formula	symmetry	case	theory	remark	result	lab value
monoclinic Au₂HgSiS₃Se	Cm	-	PBEsol	-	lowest photon energy hν with α ≥ 10 μm⁻¹ 1.883 eV; optical reflectivity at a wavelength of 589 nm 38.72 %; real refractive index (589 nm) 4.044; real refractive index (193 nm) 1.879; k (193 nm) 1.815	-
SnTiO3	R-3c	-	optB88-vdW	-	lowest photon energy hν with α ≥ 10 μm⁻¹ 2.219 eV; optical reflectivity at a wavelength of 589 nm 34.74 %; real refractive index (589 nm) 3.848; k (589 nm) 0.290; real refractive index (193 nm) 1.573; k (193 nm) 2.238	-
cubic BaSrAgAs	F4̄3m	-	r2SCAN	-	lowest photon energy hν with α ≥ 10 μm⁻¹ 0.820 eV; optical reflectivity at a wavelength of 589 nm 27.90 %; real refractive index (589 nm) 2.641; k (589 nm) 1.181; real refractive index (193 nm) 1.110; k (193 nm) 1.785	-
rhombohedral MgB₂GeO₆	R3̄	external pressure of 8 GPa	HSE06	-	lowest photon energy hν with α ≥ 10 μm⁻¹ 8.259 eV; optical reflectivity at a wavelength of 589 nm 6.732 %; real refractive index (589 nm) 1.701; k (589 nm) 0.000; real refractive index (193 nm) 1.865; k (193 nm) 0.000	-
LiBiO2	P4/nmm	-	MGGAC	-	lowest photon energy hν with α ≥ 10 μm⁻¹ 1.562 eV; optical reflectivity at a wavelength of 589 nm 21.79 %; real refractive index (589 nm) 2.463; k (589 nm) 0.777; real refractive index (193 nm) 2.213; k (193 nm) 1.276	-
tetragonal In₂CS	I4̄2d	uniaxially strained by +3% along [110]	HSE06	-	lowest photon energy hν with α ≥ 10 μm⁻¹ 3.034 eV; optical reflectivity at a wavelength of 589 nm 22.34 %; real refractive index (589 nm) 2.779; k (589 nm) 0.181; real refractive index (193 nm) 2.232; k (193 nm) 2.075	-
monoclinic LaAlSe₂	Cm	external pressure of 6 GPa	MS2	-	lowest photon energy hν with α ≥ 10 μm⁻¹ 1.321 eV; optical reflectivity at a wavelength of 589 nm 45.10 %; real refractive index (589 nm) 4.207; k (589 nm) 1.882; real refractive index (193 nm) 1.987; k (193 nm) 2.241	-
orthorhombic Ba₂ScBiSn₂O₉	Cmmm	-	PBEsol	-	lowest photon energy hν with α ≥ 10 μm⁻¹ 2.985 eV; optical reflectivity at a wavelength of 589 nm 20.46 %; real refractive index (589 nm) 2.652; k (589 nm) 0.000; real refractive index (193 nm) 2.133; k (193 nm) 1.304	-
chalcopyrite-type CuPN₂	-	-	MS0	-	lowest photon energy hν with α ≥ 10 μm⁻¹ 3.416 eV; optical reflectivity at a wavelength of 589 nm 19.57 %; real refractive index (589 nm) 2.587; k (589 nm) 0.000; real refractive index (193 nm) 2.148; k (193 nm) 1.025	-
Zr2N2Te	Immm	+3% biaxial strain in the (001) plane	SOGGA11	-	lowest photon energy hν with α ≥ 10 μm⁻¹ 2.335 eV; optical reflectivity at a wavelength of 589 nm 35.08 %; real refractive index (589 nm) 3.869; k (589 nm) 0.363; real refractive index (193 nm) 2.104; k (193 nm) 1.664	-
cubic FrKScAgCl₆	F4̄3m	-	RS-DDH	-	lowest photon energy hν with α ≥ 10 μm⁻¹ 6.761 eV; optical reflectivity at a wavelength of 589 nm 6.851 %; real refractive index (589 nm) 1.709; k (589 nm) 0.000; real refractive index (193 nm) 2.055; k (193 nm) 0.111	-
tetragonal Sr₃In₂O₆	I4/mmm	-	TM	-	lowest photon energy hν with α ≥ 10 μm⁻¹ 3.641 eV; optical reflectivity at a wavelength of 589 nm 14.82 %; real refractive index (589 nm) 2.205; k (589 nm) 0.286; real refractive index (193 nm) 2.264; k (193 nm) 1.012	-
SrTaNO2	Pmc21	-	TPSS	-	lowest photon energy hν with α ≥ 10 μm⁻¹ 2.727 eV; optical reflectivity at a wavelength of 589 nm 22.74 %; real refractive index (589 nm) 2.785; k (589 nm) 0.305; real refractive index (193 nm) 1.699; k (193 nm) 1.175	-
Mg3ZnGe8O20	Pm	-	PBEsol	-	lowest photon energy hν with α ≥ 10 μm⁻¹ 4.223 eV; optical reflectivity at a wavelength of 589 nm 12.25 %; real refractive index (589 nm) 2.077; k (589 nm) 0.000; real refractive index (193 nm) 2.183; k (193 nm) 0.554	-
trigonal Al₆NP₄As	P3m1	external pressure of 4 GPa	PBEsol	-	lowest photon energy hν with α ≥ 10 μm⁻¹ 3.277 eV; optical reflectivity at a wavelength of 589 nm 28.58 %; real refractive index (589 nm) 3.291; k (589 nm) 0.137; real refractive index (193 nm) 1.582; k (193 nm) 2.759	-
SrAsH	R3m	+1.5% biaxial strain in the (0001) plane	B1WC	-	lowest photon energy hν with α ≥ 10 μm⁻¹ 2.705 eV; optical reflectivity at a wavelength of 589 nm 21.76 %; real refractive index (589 nm) 2.749; k (589 nm) 0.000; real refractive index (193 nm) 2.330; k (193 nm) 1.591	-
orthorhombic LaSeO	Cmce	keeping the LaSO lattice	HSE06	-	lowest photon energy hν with α ≥ 10 μm⁻¹ 2.911 eV; optical reflectivity at a wavelength of 589 nm 22.70 %; real refractive index (589 nm) 2.820; k (589 nm) 0.000; real refractive index (193 nm) 2.387; k (193 nm) 1.178	-
monoclinic PbHg₂S₃	Cc	keeping the CdHg₂S₃ lattice	PBEsol	-	lowest photon energy hν with α ≥ 10 μm⁻¹ 1.814 eV; optical reflectivity at a wavelength of 589 nm 36.66 %; real refractive index (589 nm) 3.903; k (589 nm) 0.779; real refractive index (193 nm) 1.343; k (193 nm) 1.924	-
SiC	P3m1	-	SCAN0	-	lowest photon energy hν with α ≥ 10 μm⁻¹ 6.572 eV; optical reflectivity at a wavelength of 589 nm 17.23 %; real refractive index (589 nm) 2.419; k (589 nm) 0.000; real refractive index (193 nm) 3.223; k (193 nm) 0.118	SiC (4H, P63mc): refractive index = 2.6 (300 K, approximate, below the gap and above infrared absorption bands)
As2SSe2	C2/m	at 2 GPa	HSE06+D3(BJ)	doubtful	lowest photon energy hν with α ≥ 10 μm⁻¹ 1.490 eV; k (589 nm) 1.659	-
Au2CdSiS3Se	Cm	-	mBJ	-	lowest photon energy hν with α ≥ 10 μm⁻¹ 2.969 eV; optical reflectivity at a wavelength of 589 nm 22.64 %; real refractive index (589 nm) 2.815; k (589 nm) 0.034; real refractive index (193 nm) 2.244; k (193 nm) 1.489	-
rhombohedral Ag₃ZrF₇	R3m	-	HSE06	-	lowest photon energy hν with α ≥ 10 μm⁻¹ 4.437 eV; optical reflectivity at a wavelength of 589 nm 6.552 %; real refractive index (589 nm) 1.688; k (589 nm) 0.000; real refractive index (193 nm) 1.884; k (193 nm) 0.167	-
trigonal CaAg₂S₂	P3̄m1	external pressure of 5 GPa	PBEsol	-	lowest photon energy hν with α ≥ 10 μm⁻¹ 2.816 eV; optical reflectivity at a wavelength of 589 nm 25.99 %; real refractive index (589 nm) 3.047; k (589 nm) 0.301; real refractive index (193 nm) 2.026; k (193 nm) 1.699	-
monoclinic ordered Hf₀.₅Zr₀.₅O₃	Pm	-	HSE06+D3(BJ)	-	lowest photon energy hν with α ≥ 10 μm⁻¹ 7.530 eV; optical reflectivity at a wavelength of 589 nm 10.46 %; real refractive index (589 nm) 1.956; k (589 nm) 0.000; real refractive index (193 nm) 2.313; k (193 nm) 0.037	-
trigonal magnesium orthosilicate (Mg₂SiO₄)	P3̄m1	-	r2SCAN	-	lowest photon energy hν with α ≥ 10 μm⁻¹ 6.851 eV; optical reflectivity at a wavelength of 589 nm 5.957 %; real refractive index (589 nm) 1.646; k (589 nm) 0.000; real refractive index (193 nm) 1.892; k (193 nm) 0.079	Mg2SiO4 (forsterite, Pnma): refractive index = 1.66 (at 589 nm)
GeS	P4/nmm	-	rev-vdW-DF2	-	lowest photon energy hν with α ≥ 10 μm⁻¹ 1.013 eV; optical reflectivity at a wavelength of 589 nm 60.29 %; real refractive index (589 nm) 5.493; k (589 nm) 3.629; real refractive index (193 nm) 0.959; k (193 nm) 1.704	GeS (Pnma): refractive index = 3.5 (single crystal, 298 K, zero-frequency limit, electronic part only)
orthorhombic K₂HfHF₅	Amm2	external pressure of 8 GPa	HSE06	-	lowest photon energy hν with α ≥ 10 μm⁻¹ 7.151 eV; optical reflectivity at a wavelength of 589 nm 5.003 %; real refractive index (589 nm) 1.576; k (589 nm) 0.000; real refractive index (193 nm) 1.778; k (193 nm) 0.000	-
trigonal indium selenide bromide (InSeBr)	P3m1	-	r2SCAN+D3(BJ)	-	lowest photon energy hν with α ≥ 10 μm⁻¹ 2.863 eV; optical reflectivity at a wavelength of 589 nm 21.76 %; real refractive index (589 nm) 2.749; k (589 nm) 0.012; real refractive index (193 nm) 2.066; k (193 nm) 2.024	-
orthorhombic zinc silicon phosphide (ZnSiP₂)	Pna2₁	-	HSE06	-	lowest photon energy hν with α ≥ 10 μm⁻¹ 3.474 eV; optical reflectivity at a wavelength of 589 nm 26.48 %; real refractive index (589 nm) 3.120; k (589 nm) 0.000; real refractive index (193 nm) 2.218; k (193 nm) 2.676	ZnSiP2 (I-42d): refractive index = 3.31 (at 600 nm, in the basal plane, 300 K)
orthorhombic InB₃AsSb₃	Amm2	-	HSE06	-	lowest photon energy hν with α ≥ 10 μm⁻¹ 2.573 eV; optical reflectivity at a wavelength of 589 nm 34.08 %; real refractive index (589 nm) 3.785; real refractive index (193 nm) 1.587; k (193 nm) 3.063	-
AuS2Cl	C2221	+1% uniaxial strain along [100]	DD-r2SCANH	-	lowest photon energy hν with α ≥ 10 μm⁻¹ 2.252 eV; optical reflectivity at a wavelength of 589 nm 33.55 %; real refractive index (589 nm) 3.749; k (589 nm) 0.125; real refractive index (193 nm) 2.242; k (193 nm) 0.978	-
cubic GeSiO₃	Pm3̄m	-	HSE06	-	lowest photon energy hν with α ≥ 10 μm⁻¹ 3.779 eV; optical reflectivity at a wavelength of 589 nm 16.90 %; real refractive index (589 nm) 2.396; k (589 nm) 0.000; real refractive index (193 nm) 2.678; k (193 nm) 1.611	-